| compound | space group | functional | remark | formation energy from the elements [eV per atom] |
|---|---|---|---|---|
| trigonal VTi2SiC4 | P3m1 | PET-OMat-S (machine-learned potential) | - | -0.08 |
| Li3IrO4 | Cmmm | DFT-HSE06 | not the ground state | -1.52 |